{"compound": "MnCl2(10-14)", "system": "reaction Mn* + 2 Cl* + PEt3(g) → Mn vacancy + MnCl2(PEt3)(g) at a top Mn atom (originally bonded to 5 Cl), 1.58 nm² cell", "method": "HSE06-D3(BJ)//r²SCAN+rVV10", "remark": "not checked against measurements", "overall reaction energy, normalised to the number of atoms removed [eV]": 1.70}
{"compound": "crystalline CuCl", "space_group": "F-43m", "system": "etch reaction CuCl(s) + CO(g) → CuCl(CO)(g)", "method": "r²SCAN+rVV10", "overall reaction energy, normalised to the number of atoms removed [eV]": 0.31}
{"compound": "ScF3(100) at its fivefold site", "system": "reaction Sc* + 3 F* + 3 HNMe2(g) → Sc vacancy + Sc(NMe2)3(g) + 3 HF(g) at a top Sc atom (originally bonded to 5 F), 1.62 nm² cell", "method": "HSE06-D3(BJ)//r²SCAN+rVV10", "remark": "r2SCAN+rVV10 missed its lab check on which materials etch; includes a rearrangement of the surface; the vacancy's form may be peculiar to r2SCAN+rVV10", "overall reaction energy, normalised to the number of atoms removed [eV]": 9.75}
{"compound": "m-ZrO₂(1̄11) fluorinated to 18.0 F per nm²", "system": "reaction Zr* + 4 F* + 2 H2(g) → Zr vacancy + ZrH2F2(g) + 2 HF(g) at a top Zr atom (originally bonded to 6 F; already out on the surface, 6.4 Å from its lattice site), after surface restructuring, in a cell of 1.33 nm²", "method": "RPBE//r²SCAN+rVV10", "remark": "r2SCAN+rVV10 missed its lab check on which materials etch; the surface has many rebuilt forms, and lower ones may exist; the surface is metastable, as it has a lower form", "overall reaction energy, normalised to the number of atoms removed [eV]": 5.25}